Calculated properties

Crystal  Symmetry  Theory  Result
(100) Al₂As₂Se₂Si surface  P-42m  r2SCAN+rVV10  surface energy σ 0.72 J/m^2
HfSi2O3N2  Cm  DFT-r2SCAN  atomic volume 12.7 Å³ per atom
indium tantalum selenide (In₃TaSe₄)  I-43m  B3LYP  atomic volume 34.3 Å³ per atom
Se₄SiZn₂  I-4  r2SCAN+rVV10  mass per unit volume 4.93 g/cm³; E_hull (compound itself excluded from the hull) 13 meV atom⁻¹; energy of cohesion 3.39 eV atom⁻¹